First-principles data

r²SCAN on HSE06 geometries gives Nb_Zr-v_O in monoclinic ZrO2 (charge 0, spin 1/2, on the O site with 4 Zr at a mean 2.21 Å, about C1 symmetry, nucleus: Zr with 6 O at 2.07 to 2.22 Å, 3.39 Å from the atom with the most spin) (remark: not checked against measurements) a quadrupole interaction constant eQV_zz/h for zirconium-91 of -42.8 MHz. HSE06 gives Al_Hf-La_Hf in ordered Hf0.5Zr0.5O2 [Pc] (polar orthorhombic phase, Hf and Zr in alternate (001) planes, charge -1, spin 1/2, about C1 symmetry, nucleus: Zr with 7 O at 2.02 to 2.28 Å, 2.28 Å from the atom with the most spin) (remark: this charge is never the stable one) a quadrupole interaction constant eQV_zz/h for zirconium-91 of -35.8 MHz, a η_EFG of 0.85, a spin density integrated over the atom's Voronoi cell of -0.007 electrons, a spin-up minus spin-down s occupation in the atom's PAW sphere of -0.002 electrons and a d contribution to the site's PAW-sphere spin magnetisation of -0.005 electrons.